Computed values

Cs2PtF4BrCl (I4mm)
functional: LDA
remark: doubtful: it includes the strain energy of another functional's geometry
energy of mixing from Cs2PtF4Cl2 and Cs2PtF4Br2 in the I4/mmm structure: 1.240 meV/atom